| compound | symmetry | theory | result |
|---|---|---|---|
| BaLaSb2S6 | P21/c | r2SCAN+rVV10 | hole mass (at 6° from a) 1.2 m_e; hole mass (at 6° from the normal to the ab plane) 2.5 m_e; hole mass (along b) 3.8 m_e |
| Mn<sub>8</sub>CaO<sub>16</sub> | Pc, no. 7 | r2SCAN+U | hole mass (along b) 2.2 m_e |
| Fe<sub>2</sub>CaSrAs<sub>2</sub>F<sub>2</sub> | P4mm, no. 99 | r²SCAN | hole mass (in the ab plane) 0.51 m_e |
| TaLiO<sub>3</sub> | P4/mbm, no. 127 | r²SCAN | hole mass (in the ab plane) 2.5 m_e; hole mass (along c) 1.2 m_e |
| Cs6BrF5 | C2/m | r2SCAN+rVV10 | hole mass (along [10−1]) 0.71 m_e |
| LiGe<sub>3</sub>P<sub>3</sub> | Pmc2<sub>1</sub>, no. 26 | r²SCAN | hole mass (along c) 0.26 m_e; hole mass (along b) 0.70 m_e; hole mass (along a) 1.2 m_e |
| Y<sub>2</sub>Te<sub>4</sub>O<sub>11</sub> | C2/c, no. 15 | r²SCAN | hole mass (at 5° from c) 1.1 m_e; hole mass (along b) 5.7 m_e; hole mass (at 5° from the normal to the bc plane) 6.8 m_e |
| KU(PO4)2 | R-3 | r2SCAN+U | hole mass (in the ab plane) 49 m_e |
| Na<sub>3</sub>HS<sub>2</sub>O<sub>8</sub> | P2<sub>1</sub>/c, no. 14 | r²SCAN | hole mass (along b) 11 m_e; hole mass (at 5° from c) 30 m_e |
| NaBiF6 | R-3 | r²SCAN | hole mass (in the ab plane) 28 m_e |
| Pb2As3O6Cl | Pnma | r2SCAN+rVV10 | hole mass (along a) 1.8 m_e; hole mass (along c) 2.2 m_e; hole mass (along b) 3.9 m_e |
| C<sub>5</sub>H<sub>8</sub>O<sub>5</sub> | C2, no. 5 | r2SCAN+rVV10 | hole mass (along b) 3.7 m_e; hole mass (at 3° from c) 4.7 m_e |
| Li4Y3SbSe8 | R-3m | r²SCAN | hole mass (in the ab plane) 0.51 m_e; hole mass (along c) 0.93 m_e |
| PaTlK<sub>2</sub>Se<sub>4</sub> | P2/m, no. 10 | r2SCAN+rVV10 | hole mass (at 9° from c) 0.39 m_e; hole mass (along b) 0.85 m_e; hole mass (at 9° from the normal to the bc plane) 3.0 m_e |
| VAlZnO<sub>4</sub> | Imma, no. 74 | r2SCAN+U | hole mass (along b) 6.9 m_e; hole mass (along a) 7.4 m_e |
| CaTeO<sub>3</sub> | P2<sub>1</sub>, no. 4 | r²SCAN | hole mass (at 17° from the normal to the bc plane) 4.1 m_e; hole mass (along b) 4.8 m_e; hole mass (at 17° from c) 8.6 m_e |